Simulation summary

HfTiZr2S6Se2 in Cm | MACE-MPA-0+D3(BJ) (machine-learned potential) (remark: doubtful: the cell and its end members may not have kept one structure) | energy of mixing from HfZrS3Se and TiZrS3Se in the Pm structure: 3.280 meV/atom